Simulation summary

Task: estimate the DD-r²SCAN result for interstitial Ru in monoclinic HfO2 in P21/c (net spin 0 μB at charge 0 and 1 μB at charge -1, in a metastable form at charge 0) (remark: a lower electronic state was found; one charge is never the lowest (negative U); such values missed their lab check).
Answer: E_rel (q = 0, from the q = -1 geometry) 1.63 eV, Huang–Rhys factor in charge state 0, starting from the geometry of charge state -1 45, effective phonon energy ħΩ in charge state 0, along the 0/-1 configuration coordinate 32 meV, E_rel (q = -1, from the q = 0 geometry) 1.58 eV, Huang–Rhys factor in charge state -1, starting from the geometry of charge state 0 56 and effective phonon energy ħΩ in charge state -1, along the 0/-1 configuration coordinate 25 meV